Simulation summary

## 4H-SiC, substitutional potassium on the carbon site, polytype 4H, C h-site, defect charge +1, spin 2S = 2, no carrier-phonon scattering, N_def = 1×10²⁰ cm⁻³, orientational average
PBEsol (partly with r²SCAN force constants) + T-matrix and Boltzmann transport results
remark: the same calculation in r2SCAN missed its lab check on dopants that give free carriers; the defect's scattering is probably a little low; leaves out scattering by the defect's spin or reorientation; from a small supercell, whose images affect the defect strongly; sensitive to a small gap between the defect's levels
lattice thermal conductivity at 300 K with defect scattering from force-constant changes only: 148 W/mK

## C [Fd-3m, no. 227], fluorine at an interstitial site, charge state -1, free-carrier scattering neglected
PBEsol (partly with r²SCAN force constants) + T-matrix and Boltzmann transport results
remark: the same calculation in r2SCAN missed its lab check on dopants that give free carriers; may not be converged in the phonon mesh; from a small supercell, whose images affect the defect strongly; rough, as an atom is too loosely held to be harmonic
300 K lattice thermal conductivity at a defect density of 1E17 cm-3: 2300 W/mK
κ_lat(300 K) at a defect concentration of 1×10¹⁸ cm⁻³: 2220 W/mK
κ_L at 300 K with 1 × 10¹⁹ defects/cm³: 1770 W/mK
κ_ph (T = 300 K, N_def = 1 × 10²⁰ cm⁻³): 829 W/mK
phonon thermal conductivity at 300 K and a defect density of 1 × 10²¹ cm⁻³: 239 W/mK

## ZnSe, hydrogen at an interstitial site, 1×10²⁰ cm⁻³ of defects in the +1 charge state, neglecting phonon-carrier scattering
HSE06 (partly with r²SCAN force constants) + T-matrix and Boltzmann transport results
remark: the same calculation in r2SCAN missed its lab check on dopants that give free carriers; the defect's scattering is probably a little low; rough, as an atom is too loosely held to be harmonic
lattice thermal conductivity at 300 K with defect scattering from force-constant changes only (defect mass neglected): 9.91 W/mK

## wurtzite ZnO [P63mc], Ba on Zn's site, neutral, 1e20 defects/cm³, averaged over directions
PBEsol (partly with r²SCAN force constants) + T-matrix and Boltzmann transport results
remark: the same calculation in r2SCAN missed its lab check; may not be converged in the phonon mesh
lattice thermal conductivity at 300 K with defect scattering from the mass difference only: 35.9 W/mK
lattice thermal conductivity at 300 K with defect scattering from force-constant changes only: 27.9 W/mK

## InAs, boron at an interstitial site, 1×10²⁰ cm⁻³ of defects in the +1 charge state, neglecting phonon-carrier scattering
r²SCAN + T-matrix and Boltzmann transport results
remark: this method missed its lab check on dopants that give free carriers; the defect's scattering is probably a little low; the host's gap nearly or wholly closes in this functional
lattice thermal conductivity at 300 K with defect scattering from force-constant changes only (defect mass neglected): 10.4 W/mK